bcc-Mo Σ19 (116)[1-10] symmetric tilt grain boundary containing Ti, sitting substitutionally on Mo positions, solute excess counted as 1.63 solute atoms per nm²
functional: LAK + Landauer transport
remark: the same calculation in r2SCAN missed its lab check on pure metals' clean boundaries; may not be converged
excess specific resistance relative to the clean boundary: -0.024 fΩ m²
specific resistance (resistance × area): 0.873 fΩ m²
⟨R⟩, average electron reflection probability: 51.0 %
Landauer conductance per unit cross-sectional area: 0.5838 ×10¹⁵ S/m²

C at the Σ11 [1-10] symmetric tilt grain boundary with (113) boundary plane in fcc Cu, interstitial impurity, 1.18 impurity atoms per nm²
functional: LAK + Landauer transport
remark: the same calculation in r2SCAN missed its lab check on pure metals' clean boundaries; may not be converged
excess specific resistance relative to the clean boundary: 0.148 fΩ m²
specific resistance (resistance × area): 0.215 fΩ m²
⟨R⟩, average electron reflection probability: 19.6 %
Landauer conductance per unit cross-sectional area: 0.9103 ×10¹⁵ S/m²

Ti at the (11-21)[1-100] symmetric tilt grain boundary in hcp Ru, substituting for Ru, 1.19 solute atoms per nm²
functional: LAK + Landauer transport
remark: the same calculation in r2SCAN missed its lab check on pure metals' clean boundaries; may not be converged
excess specific resistance relative to the clean boundary: 0.064 fΩ m²
specific resistance (resistance × area): 0.461 fΩ m²
⟨R⟩, average electron reflection probability: 42.0 %
Landauer conductance per unit cross-sectional area: 0.9103 ×10¹⁵ S/m²

Cl-doped Σ5 (001) twist grain boundary of fcc Rh, sitting substitutionally on Rh positions, solute excess counted as 1.38 solute atoms per nm²
functional: PBEsol + Landauer transport
remark: the same calculation in r2SCAN missed its lab check on pure metals' clean boundaries; may not be converged
excess specific resistance relative to the clean boundary: 0.045 fΩ m²
specific resistance (resistance × area): 0.466 fΩ m²
⟨R⟩, average electron reflection probability: 52.4 %
Landauer conductance per unit cross-sectional area: 1.125 ×10¹⁵ S/m²